{"formula": "TiTe2–WSSe monolayer (Se side down) interface", "xc": "r²SCAN+rVV10 with HSE06 band edges", "remark": "this method failed a lab check: a barrier's change between two contacts, against spectra", "n-type Schottky barrier height [eV]": 1.61, "p-type Schottky barrier height [eV]": 0.318}